DFT results

ZrAl3-type Pd3Tl [I4/mmm], +1.5% biaxial strain in the (110) plane, other dimensions held / MS2 / energy difference ΔE with respect to the unstrained lattice: 7.619 meV/atom / mean in-plane normal stress in the tension-positive convention: 4.941 GPa
cubic BaZrO3 [#221], +1.5% shear strain between [001] and [110] / GGA-PBEsol / energy difference ΔE with respect to the unstrained lattice: 0.886 meV/atom / τ_shear: 1.297 GPa
Ga2NP [#156], -1.5% biaxial strain in the (0001) plane / r2SCAN+rVV10 (remark: doubtful: it includes the strain energy of another functional's geometry) / energy difference ΔE with respect to the unstrained lattice: -4.136 meV/atom
ordered Sc0.5Ga0.5N [#12], +2% biaxial strain in the (001) plane / GGA-PBE / energy difference ΔE with respect to the unstrained lattice: 8.319 meV/atom / mean in-plane normal stress in the tension-positive convention: 6.241 GPa
1T-HfS2 [#164], +1.6% biaxial strain in the (0001) plane / PBE+D3(BJ) / energy difference ΔE with respect to the unstrained lattice: 5.454 meV/atom / mean in-plane normal stress in the tension-positive convention: 2.573 GPa
NaBiZr2O6 [R3], -1% biaxial strain in the (10-10) plane / MACE-MPA-0+D3(BJ) (machine-learned potential) / energy difference ΔE with respect to the unstrained lattice: 1.732 meV/atom / mean in-plane normal stress in the tension-positive convention: -2.005 GPa
ZrS2, 2D sheet, +0.75% biaxial strain in its plane / r²SCAN / energy difference ΔE with respect to the unstrained lattice: 1.231 meV/atom / mean in-plane stress (σxx + σyy)/2 (negative in compression): 0.713 N/m
TiCrC2 [#166], +1% biaxial strain in the (0001) plane / PET-OMat-S (machine-learned potential) / energy difference ΔE with respect to the unstrained lattice: 2.588 meV/atom / mean in-plane normal stress in the tension-positive convention: 4.456 GPa
orthorhombic perovskite BaTiO3, +1% biaxial strain in the (001) plane / rigid-ion Morse (force field) (remark: doubtful) / energy difference ΔE with respect to the unstrained lattice: 2.726 meV/atom / mean in-plane normal stress in the tension-positive convention: 3.350 GPa
LaCo2As2 [#139], +3% biaxial strain in the (001) plane, other dimensions held / GGA-PBEsol (remark: doubtful) / energy difference ΔE with respect to the unstrained lattice: 25.93 meV/atom
ZrCl4 [#13], +2.4% uniaxial strain along [100] / LDA / energy difference ΔE with respect to the unstrained lattice: 0.785 meV/atom / uniaxial stress σ (positive in tension): 0.401 GPa
LiNbO3-type ZnTiO3 [#161], +1.5% uniaxial strain along [1-100] / rigid-ion Morse (force field) / energy difference ΔE with respect to the unstrained lattice: 1.947 meV/atom / uniaxial stress σ (positive in tension): 4.087 GPa
cubic SrTiO3 [#221], +1% uniaxial strain along [001] / GGA-PBE / energy difference ΔE with respect to the unstrained lattice: 0.891 meV/atom / uniaxial stress σ (positive in tension): 2.550 GPa
Cd2HgTe3 [#156], +2.25% shear strain between [1-100] and [11-20] / GGA-PBEsol / energy difference ΔE with respect to the unstrained lattice: 0.661 meV/atom / τ_shear: 0.310 GPa
SrHfO3 [#74], +1.5% biaxial strain in the (001) plane / WC / energy difference ΔE with respect to the unstrained lattice: 5.674 meV/atom / mean in-plane normal stress in the tension-positive convention: 4.369 GPa
In6Ga2Te3Se5 [#6], -2% biaxial strain in the (001) plane / PBE+D3(BJ) / energy difference ΔE with respect to the unstrained lattice: 5.669 meV/atom / mean in-plane normal stress in the tension-positive convention: -1.531 GPa